DFT results

According to DFT-r2SCAN, Sc8CTe4S3 (No. 166) has a density of states at the Fermi level of 0.37 per eV per atom.
At the DFT-r2SCAN level, ordered Hf0.5Ti0.5Rh (No. 63) shows a real part of the dielectric function at 633 nm of 0.11 and an imaginary part of the dielectric function at 633 nm of 17.
At the DFT-r2SCAN level, CuAg2Au9 (No. 123) shows a formation energy from the elements of -0.04 eV per atom.
At the DFT-r2SCAN level, Ba3Zn2Ga4 (No. 12) shows a C11 of 63.1 GPa, a C12 of 20.8 GPa, a C13 of 26.0 GPa, a C22 of 81.7 GPa, a C23 of 14.8 GPa and a C33 of 74.6 GPa.
At the r²SCAN shifted to the HSE06 gap level, K2CuSi4O10 (No. 11) shows a refractive index in the long-wavelength limit of 1.53, an ε_∞ of 2.35, an index of refraction n for 589 nm light of 1.54, a long-wavelength birefringence of 0.040, a birefringence (λ = 589 nm) of 0.044 and a constringence of 70.
At the DFT-r2SCAN level, K3Tb2ErO6 (No. 12) shows a formation energy from the elements of -3.03 eV per atom.
According to r²SCAN+rVV10, BaC2S2O6F6 (No. 15) has a dE_g/dP of 111 meV/GPa, a calculated volume deformation potential of the band gap a_V of -1.67 eV, a calculated volume deformation potential of the minimum direct band gap of -1.67 eV and a K of 15.1 GPa.
At the DFT-r2SCAN level, Sr2MgPd4Sn3 (P-4m2) shows an average QTAIM charge of Sr of 1.42 e, an average QTAIM charge of Mg of 1.47 e, an average QTAIM charge of Pd of -1.11 e and an average QTAIM charge of Sn of 0.04 e.
At the r²SCAN+rVV10 level, Pb5MnS6 (No. 12) shows a volume per atom of 24.7 Å3/atom.
At the r²SCAN+U+rVV10 shifted to the HSE06 gap level, Cs3ZnMn2Cl9 (R3m) shows a n(E ⊥ c) at 589 nm of 1.79 and a refractive index along the c axis at 589 nm of 1.81.
According to r²SCAN shifted to the HSE06 gap, Cu2O3 (Fdd2) has a calculated excess of the optical onset over the energy gap of 0.02 eV, a direct absorption onset at α = 10 μm⁻¹ of 1.91 eV, a direct optical absorption coefficient α at λ = 589 nm of 15 per μm and an ideal solar conversion efficiency of a 0.5 micron thick PV cell without phonon-assisted absorption of 30.4 %.
At the r²SCAN+rVV10 level, Rb2Pa2S5 (Cmce) shows a convex hull distance ΔE_hull of 0.0 meV atom⁻¹, a cohesion energy of 5.26 eV per atom, a ρ_calc of 5.67 g cm⁻³ and a spin-orbit-corrected formation energy per atom of -1.849 eV per atom.
At the DFT-r2SCAN level, Fe3Co (No. 63) shows a 450 nm reflectance of 52 %, a 550 nm reflectance of 54 %, a 633 nm reflectance of 55 % and a 650 nm reflectance of 55 %.
According to r²SCAN+rVV10, TlPuH2Br8 (No. 2) has a C44 of 5.0 GPa, a C55 of 4.2 GPa, a C66 of 3.8 GPa, a C14 of -0.3 GPa, a C15 of 1.8 GPa and a C16 of 1.0 GPa.
At the DFT-r2SCAN level, Sr3PdSn3 (No. 12) shows an avg. Bader vol. (Sr) of 21.5 Å³, an avg. Bader vol. (Pd) of 28.6 Å³ and an avg. Bader vol. (Sn) of 40.4 Å³.
At the r²SCAN+U level, AgMnF4 (No. 109) shows a formation energy from the elements of -2.24 eV per atom.